DFT results

Formula & Symmetry & System & Method & Remark & Result \\
\hline
wurtzite AlN co-doped with Ca (4.17% of cation sites) and V (2.08% of cation sites) & - & σ = 0, single SQS configuration, Al$_{45}$Ca$_2$VN$_{48}$ & r2SCAN+rVV10 & - & longitudinal sound velocity v$_{33}$^D 10.63 km s⁻¹ \\
HfN & Fm$\bar{3}$m, no. 225 & interstitial Co diffusion & PBEsol on r2SCAN geometries & not checked against measurements & activation energy for migration in three dimensions 0.19 eV; highest saddle-point energy along the Co diffusion path relative to bulk Co 6.73 eV; true interstitial energy above the ground-state configuration on a host lattice site 0.00 eV; direct interstitial hopping barrier (no intermediate substitutional configuration) 0.19 eV \\